| Crystal | Symmetry | Case | Functional | Remark | Result |
|---|---|---|---|---|---|
| nitrogen-incorporated SiO2 on Si(001) | - | Si dangling bond (backed by three Si, a model of the Pb1 centre) near the interface, d_int = 0.6 Å (in Si, from interface #2) | HISS | one site in one model; the same calculation in HSE06 failed its lab check | defect level (0/-1) above E_V of silicon 1.24 eV |
| (Y, Al) co-substituted perovskite SrTiO3 (4 Y on Sr sites and 4 Al on Ti sites per 8 formula units) | - | single quasirandom supercell, lattice fixed at its zero-stress parameters, P1 symmetry, a ≤ b ≤ c in pseudocubic notation, single-domain state at 0 K | r2SCAN+rVV10 with PBEsol's Born charges and ε∞ | this method missed its lab check; the cell is polar, so this may be a frozen ferroelectric's response; omits the quantum motion that keeps real SrTiO3 non-polar | ΔD/(ε_0 ΔE) along a between E = ±1 MV/cm 49.0; dielectric polarisation induced along a by a 1 MV cm⁻¹ field in the lower-permittivity sense 4.23 μC/cm²; capacitive energy density at an a-axis electric field of 1 MV/cm with the stiffer polarity 2.06 J/cm³; field-induced polarization along a at 1 MV/cm (softer sense) 4.26 μC/cm²; energy storage density (ESD) at 1 MV/cm in the softer of the ±a directions 2.08 J/cm³ |
| Sb_Pd defect 4.5 Å below the Pd(111) surface | - | - | BEEF-vdW on rescaled rev-vdW-DF2 geometries | the same calculation in rev-vdW-DF2 missed its lab check on pure metals | substitutional incorporation energy (Sb source: gaseous SbH3 minus 3/2 H2, Pd sink: crystalline Pd) -3.37 eV |
| Mn-doped polar orthorhombic Hf0.5Zr0.5O2 (Pca2₁) with Mn on 3.12% of cation sites and charge-compensating vacancies on 1.56% of O sites | - | stress-free, one Zr16Hf15MnO63 SQS, monodomain, 1 = long axis, 3 = polarization direction with fluorite as the nonpolar reference | GGA-PBEsol | not checked against measurements | piezoelectric coefficient e33 -1.30 C m⁻²; piezoelectric coefficient e31 -1.41 C m⁻²; piezoelectric coefficient e32 -1.54 C m⁻²; piezoelectric coefficient e15 -0.21 C m⁻²; piezoelectric coefficient e24 0.70 C m⁻² |
| fcc Rh(111) / one sheet of 2H-MoS2 / fcc Rh(111) junction | - | listed from the bottom up, matched at 4:3:4 surface cells, strained by up to 1.3%, each crystal's close-packed rows turned from the last one's by 30° then 30°, the two leads twinned, taking the sheet's zigzag rows | vdW-DF-cx | the same calculation in r2SCAN missed its lab check; an idealized interface | work of adhesion (between the 2H-MoS2 and the upper Rh) 1.72 J/m² |
| Si:Sb (Fd-3m, [Sb] = 7.7×10²⁰ cm⁻³, 1.56% of Si sites) | - | without spin-orbit coupling, periodic arrangement of neutral dopant atoms, undoped bulk r2SCAN cell dimensions | LAK on r2SCAN geometries | the same calculation in HSE06 missed its lab check | Drude effective mass of the dopant-free host with as many conduction electrons, modelled with rigid bands 0.375 m_0; unscreened plasma energy of the undoped host in the rigid-band approximation at the same electron concentration 1.69 eV |
| surface reaction SiI2N(CH3)2_ads → N(CH3)2_ads + SiI2_ads on tetragonal WSi2(112), Si termination | - | - | harmonic transition-state theory on rev-vdW-DF2 | this method missed its lab check on barriers; a pose with a barely broken bond is lower | base-10 logarithm of the per-site reverse rate constant in s⁻¹ at 300 °C and unit coverages 10.1 |
| gaseous MoCp2(OH)2 | - | name: bis(cyclopentadienyl)dihydroxomolybdenum | binary-encounter-Bethe (BEB) theory on Hartree-Fock orbitals with an ωB97M-V threshold | not checked against measurements; Hartree-Fock's electronic state may differ from DFT's | total electron ionization cross section at 50 eV 28.1 Å²; total electron ionization cross section at 70 eV 30.1 Å²; total electron ionization cross section at 100 eV 29.6 Å²; total electron ionization cross section at 200 eV 23.9 Å²; total electron ionization cross section at 500 eV 14.2 Å²; total electron ionization cross section at 1000 eV 8.68 Å² |
| clean Cu(111) surface | - | C atom (bonded to 2 H and 2 C) of intact adsorbed Si(nPr)(OMe)3, 0.67 nm⁻² coverage | PBEsol ΔSCF on r2SCAN+rVV10 geometries | its lab check passed, but had no case like this | Fermi-referenced C 1s XPS binding energy calibrated to a single measured peak 284.88 eV |
| Ge | Fd-3m | ordered alloy with Si on 1 of 2 Ge sites, neutral GeSi cell of symmetry F-43m, in tension along [111], other stresses relaxed | r²SCAN | - | volume change at 1% tensile strain 0.7 %; volume change at 2.5% tensile strain 1.8 %; volume change at 5% tensile strain 3.8 %; volume change at 7.5% tensile strain 5.7 %; volume change at 10% tensile strain 7.9 %; volume change at 12.5% tensile strain 10.0 % |
| InAs (indium arsenide) | F-43m, #216 | under uniaxial tension along [100], all other stress components relaxed | r²SCAN | - | lowest vibrational frequency of a small supercell strained 30% in tension (rigid translations removed, imaginary shown as negative) 1.04 THz |
| wurtzite GaN | P63mc | Cu on Ga's site, charge +1, spin 3/2, about C3v symmetry, nucleus: Ga with 4 N at 1.93 to 1.98 Å, 3.2 Å from the atom with the most spin, mean of 3 alike | HSE | the isotropic part lacks core polarization | smallest-magnitude principal value of the ⁶⁹Ga hyperfine tensor -18.7 MHz; intermediate-magnitude principal value of the ⁶⁹Ga hyperfine tensor -21.9 MHz; gallium-69 hyperfine parameter along the principal axis of strongest coupling -22.6 MHz |
| gas-phase reaction HfCl3(NHiPr) → HfCl3(NH2) + propene | - | - | transition-state theory on CCSD(T)//PBE0-D3(BJ) | not checked against measurements | log10[k∞(200 °C)/s⁻¹] -18.7; log10[k∞(300 °C)/s⁻¹] -12.9; log10[k∞(400 °C)/s⁻¹] -8.8 |
| A-type lanthana | - | interstitial oxygen, charge +1, spin 1/2, about Ci symmetry, nucleus: La with 7 O at 2.29 to 2.73 Å, 2.6 Å from the atom with the most spin, mean of 2 alike | r2SCAN on HSE06 geometries | this charge is never the stable one | Voronoi atomic spin population ρ -0.001 electrons |
| gaseous Zn(NHtBu)2 | - | name: bis(tert-butylamido)zinc | ωB97M-V//ωB97X-D3(BJ) | not checked against measurements; the ion is at best metastable | electron affinity (adiabatic) -0.18 eV; vertical detachment energy (VDE) of the anion 0.85 eV |
| wurtzite GaN with Sr on 8.33% of the cation sites and Zr on 8.33% of the cation sites | - | stress-free, one quasi-random Ga40Sr4Zr4N48 cell, lowest unconstrained path found for polarization reversal in 48 formula units | GGA-PBEsol | not checked against measurements | transition-state energy for polarization switching, relative to the initial polar state 86.6 meV per formula unit |